First-principles data

Cs2O, atomically thin sheet
functional: r²SCAN+rVV10
calculated minimum direct band gap: 1.304 eV

C4H7BrINS2 (Cc), -3% uniaxial strain along [100]
functional: HSE06+D3
calculated minimum direct band gap: 3.659 eV